RPBE predicts that LaPd₃O₄(2 1 1) in #223 (slab: large) has an adsorption energy of CO by RPBE of -1.49 eV.

RPBE predicts that the (10-11) surface of PbMo6S8 in R-3 has an adsorption energy of CO by RPBE of -0.97 eV.

RPBE predicts that Al₂GeTe(1 1 0) in #122 has an adsorption energy of CO by RPBE of -0.35 eV.

RPBE gives the (101) surface of Zr2Ge in I4/mcm (slab: large) an adsorption energy of CO by RPBE of -2.488 eV.

RPBE gives BaRuP(0 0 1) in #129 (slab: large) an adsorption energy of CO by RPBE of -0.73 eV.

RPBE predicts that KNb₄O₆(0 0 1) in #123 has an adsorption energy of CO by RPBE of -0.626 eV.

RPBE gives ZrPd₃(0 0 1) in #221 an adsorption energy of CO by RPBE of -1.12 eV.

RPBE predicts that MnIr₅(2̄ 1 1) in #10 (slab: large) has an adsorption energy of CO by RPBE of -2.13 eV.

RPBE predicts that InSb₄Te₇(0001) in #164 has an adsorption energy of CO by RPBE of -0.01 eV.

RPBE predicts that HfNiGe in #62 (remark: −1.51 eV on another face) has an adsorption energy of CO by RPBE of -1.774 eV.

RPBE gives Sr₂IrZn(0001) in #160 (slab: large) an adsorption energy of CO by RPBE of -1.15 eV.

RPBE predicts that LaNi2GeSb in P4/nmm (remark: −1.13 eV on another face) has an adsorption energy of CO by RPBE of -1.69 eV.

RPBE gives ScNbNi₂Sn₂(112̄0) in #160 (slab: large) an adsorption energy of CO by RPBE of -1.98 eV.

RPBE gives Nb₂CH₂(0001) in #164 an adsorption energy of CO by RPBE of -0.66 eV.

RPBE predicts that famatinite (Cu₃SbS₄) has an adsorption energy of CO by RPBE of -0.41 eV, an adsorption energy of COOH by RPBE of -0.55 eV and an adsorption energy of CO less that of COOH by RPBE of 0.14 eV.

RPBE gives CaIrB(1 0 0) in #64 an adsorption energy of CO by RPBE of -1.20 eV.